Calculated properties

Q: What does DFT-r2SCAN give for amorphous tungsten-zirconium-aluminum (48 at.% W, 38 at.% Zr and 14 at.% Al) (remark: a learned potential made the glass)?
A: The modulus of elasticity is 105.876 GPa.

Q: What does DFT-r2SCAN give for amorphous Mo7Ni3 (remark: a learned potential made the glass)?
A: The modulus of elasticity is 146.767 GPa.

Task: estimate the DFT-r2SCAN result for amorphous Fe75B18Ta7 (remark: a learned potential made the glass; the density missed its lab check).
Answer: modulus of elasticity 150.267 GPa, mean coordination by solid-angle shells 12.275 and mean bond length by solid-angle shells 2.504 Å

Q: What does DFT-r2SCAN give for amorphous Zr77Ni9P8Ta6 (remark: a learned potential made the glass)?
A: The modulus of elasticity is 73.533 GPa.

Q: What does DFT-r2SCAN give for amorphous Co9B (remark: a learned potential made the glass)?
A: The modulus of elasticity is 142.477 GPa.

Q: What does DFT-r2SCAN give for amorphous zirconium-palladium (63 at.% Zr and 37 at.% Pd) (remark: a learned potential made the glass)?
A: The modulus of elasticity is 60.882 GPa.

Q: What does DFT-r2SCAN give for amorphous cobalt-boron (74 at.% Co and 26 at.% B) (remark: a learned potential made the glass)?
A: The modulus of elasticity is 180.226 GPa.

Task: estimate the DFT-r2SCAN result for amorphous iron-chromium-boron (79 at.% Fe, 5 at.% Cr and 16 at.% B) (remark: a learned potential made the glass; the density missed its lab check).
Answer: modulus of elasticity 145.279 GPa

Task: estimate the DFT-r2SCAN result for amorphous Mo7W3 (remark: a learned potential made the glass).
Answer: modulus of elasticity 153.369 GPa

Task: estimate the r2SCAN+rVV10 result for amorphous B54N46 at 2.716 g/cm³ (remark: a learned potential made the glass).
Answer: modulus of elasticity 380.567 GPa, mean coordination 3.515, bond length (mean) 1.540 Å, formation energy per atom -0.832 eV per atom and scalar pressure -1.917 GPa

Q: What does DFT-r2SCAN give for amorphous iron-niobium-boron (76 at.% Fe, 6 at.% Nb and 18 at.% B) (remark: a learned potential made the glass; the density missed its lab check)?
A: The modulus of elasticity is 160.312 GPa, the mean coordination by solid-angle shells is 12.250 and the mean bond length by solid-angle shells is 2.51 Å.

Q: What does DFT-r2SCAN give for amorphous iron-cobalt-zirconium-boron (66 at.% Fe, 7 at.% Co, 5 at.% Zr and 22 at.% B) (remark: a learned potential made the glass; the density missed its lab check)?
A: The modulus of elasticity is 157.796 GPa, the mean coordination by solid-angle shells is 12.135 and the mean bond length by solid-angle shells is 2.492 Å.